{"formula": "a shorted capacitor of polar (Pca21) Hf0.5Zr0.5O2 (001) between RuAl(110) electrodes", "case": "8 cation planes thick, ordered alloy, CsCl-type RuAl strained to fit the film, abrupt single-domain model, polarization counted from cubic fluorite, with 1/2 F added for each outermost cation at its top interface, polarized away from the top interface, at the interface that the polarization points away from", "xc": "r2SCAN+rVV10", "remark": "not checked against measurements", "areal number density of film Hf to electrode Ru contacts [per nm²]": 3.8, "shortest distance from a film hafnium atom to an electrode ruthenium atom [angstrom]": 3.06, "mean interfacial bond length between film Hf and electrode Ru [angstrom]": 3.37, "areal number density of film Zr to electrode Ru contacts [per nm²]": 3.8, "shortest distance from a film zirconium atom to an electrode ruthenium atom [angstrom]": 3.08, "mean interfacial bond length between film Zr and electrode Ru [angstrom]": 3.37}